Simulation summary

Formula	Space group	System	Functional	Isotropic surface stress f (tensile positive) [N/m]
Ta3W	Immm	(011) surface, ending in half a plane of Ta over Ta and W	r²SCAN	2.4